Nb-V-Au compound Nb2VAu2 (space group #139), neutral Nb on the Au site, 25-atom cell
functional: PBEsol
DOS within ~0.4 eV of E_F: 0.815 states/eV per atom

MgAgInSe3 (magnesium silver indium selenide) (space group #8), (010) facet, 4.2 Å film
functional: PBEsol
γ_surf: 0.32 J/m²

Zr-Fe-Co compound ZrFeCo4 (space group #216), neutral Fe on the Co site, 24-atom cell, from the pure elements
functional: vdW-DF-cx
remark: doubtful: it includes the strain energy of another functional's geometry
E_form: 0.01 eV

Tl2ReCl6 (thallium rhenium chloride) (space group #225), Zn-for-Tl substitution, 1 in 8
functional: r2SCAN
remark: not the ground state; doubtful
a-axis length: 9.854 Å

In3Al3N4P2 (space group P1), S substituting for P (next to 4 Al), 1 in 4
functional: HSE06
calculated gap between the highest occupied and lowest unoccupied levels: 0.000 eV

Y4Rh3Pd (space group P4/mmm), Pt substituting for Rh (site 3 of 3), 1 in 12
functional: BEEF-vdW
substitution energy: -0.63 eV

MnAlSi (space group I4mm)
functional: r2SCAN
atomic volume: 11.9 A^3/atom

RbCl2 (rubidium chloride) (space group #139), (100) facet, 11.2 Å film
functional: r2SCAN+SOC
electron affinity χ: 3.36 eV

Cs2LiAgBr3Cl (space group #99)
functional: N12
median optical transition energy: 8.251 eV

Co2Ge (cobalt germanide), (100)-oriented slab, about 7 Å thick, with Ni for the outermost Co
functional: r2SCAN
remark: doubtful
work function Φ: 4.57 eV

Hf-Au-Cu-Al compound Hf3Au2CuAl3 (space group #189), (10-10) facet, 11.6 Å film
functional: r2SCAN
γ_surf: 2.00 J/m²

RbAgS3, (001) film, about 10 Å thick (on the ordered crystal's own axes), with O for the outermost S
functional: r2SCAN
electron affinity χ: 2.82 eV

WMn2Si (tungsten manganese silicide) (space group #225)
functional: PET-OMat-S (machine-learned potential)
polycrystalline P-wave velocity: 6.302 km/s
polycrystalline transverse sound velocity: 3.340 km/s
Debye temperature from elastic constants: 483.0 K

V-Fe-Ni-Sn compound V2FeNiSn2 (space group #122), neutral Ni vacancy, 24-atom cell
functional: RS-DDH
calculated max. energy gap near E_F: 0.312 eV
calculated gap between the highest occupied and lowest unoccupied levels: 0.312 eV

Au-Ga-Sn compound Au4Ga3Sn3 (space group #156)
functional: PBEsol
K_0: 85 GPa

MnFeB2 (space group Amm2), (010) surface, 7.2 Å film
functional: r2SCAN
γ_surf: 3.29 J/m²

HfTaNb2C4 (hafnium tantalum niobium carbide) (space group #160)
functional: PET-MAD-S 1.6 (machine-learned potential)
ΔE_f: -0.83 eV/atom

tetragonal CeC2 (space group I4/mmm)
functional: r2SCAN
a-axis length: 3.768 Å
cell parameter along the c axis: 6.297 Å
ρ: 6.096 g/cm3
average nearest-neighbor distance ⟨d_NN⟩: 1.702 Å
minimum nearest-neighbour distance: 1.304 Å
experimental value: a = 3.88, c = 6.46 Å (CaC2 type), density = 5.6 g/cm³ (X-ray)

Y7CoIrTe2 (yttrium cobalt iridium telluride) (space group #8)
functional: LDA
DOS within ~0.4 eV of E_F: 0.892 states/eV per atom

Ca-Mg-Ir compound Ca2Mg3Ir (space group #194), (10-10) facet, 15.3 Å film
functional: vdW-DF-cx
remark: doubtful: it includes the strain energy of another functional's geometry
γ_surf: 0.98 J/m²

CrVO4-type InPO4, Tl-for-In substitution, 1 in 6
functional: WC
remark: doubtful: it includes the strain energy of another functional's geometry
substitution energy: 2.59 eV

Li4CuBr5 (space group R3m)
functional: HSE06
calculated max. energy gap near E_F: 3.360 eV
calculated gap between the highest occupied and lowest unoccupied levels: 3.360 eV

BaMoF6 (barium molybdenum fluoride) (space group #166)
functional: PBEsol
total magnetic moment per atom: 0.25 μB per atom

GdAu2In (space group Fm-3m), (110) surface, 9.8 Å film
functional: r2SCAN
work function Φ: 3.72 eV